Simulation summary

With r2SCAN+rVV10, we obtain for the reaction 2 N(surface) + 3/2 O2(g) → 3 O(surface) + N2(g) on initially clean β-Si₃N₄(101̄0) surface with 2 N replaced by 3 O at each of 4.5 sites per nm² (1.32 nm² cell) (remark: not checked against measurements; a rebuilt layer, which a real surface needn't reach; the slab may be too thin) a mean energy of reaction for building up this coverage from zero of -12.10 eV.